Simulation summary

Ta2PdN3Br3 in Cm, monoclinic, freestanding sheet, 1L
functional: DFT (LDA)
calculated band gap: 0.83 eV

TaNbO5 in P21/m, (010) surface, 3.8 Å film
functional: HSE06@PBE
ionization energy: 7.93 eV